Calculated properties

formula; symmetry; system; theory; remark; work function [eV]; experiment
MgNi2P; Pnma; (100) surface, 6.4 Å film; PBEsol; -; 3.58; -
orthorhombic Ni2PdPt; Pmmm; (110) facet, slab thickness = 4.3 Å; PBE; -; 5.23; -
rhombohedral iron platinum; R-3m; (11-20) facet, slab thickness = 4.0 Å; PBEsol; -; 4.91; -
CsCl-type iron monoaluminide; -; (110) facet, slab thickness = 10.2 Å; PBE+rVV10L; -; 4.63; -
Ga4Se3S; -; Pb substituting for Ga (site 4 of 4) in a sheet, 1 in 16; PBEsol; doubtful; 4.54; -
orthorhombic WTa2Si6; C222; (001) facet, slab thickness = 19.6 Å; r2SCAN; -; 4.00; -
hexagonal InC; P63/mmc; (0001) facet, slab thickness = 5.0 Å; PBEsol; -; 4.51; -
rutile vanadium dioxide; P42/mnm; (100) facet, slab thickness = 9.1 Å; PBE; -; 5.61; VO2 (P21/c): work function = 4.81 eV